DFT results

vdW-DF-cx run on HfSn3O8 in Pmm2 finished: calculated E_g^dir = 1.334 eV
DFT-PBEsol run on Sr2TiSnO6 in P4/mmm, +6.75% shear, axes [110] and [001] finished: electron band mass = 0.41 m0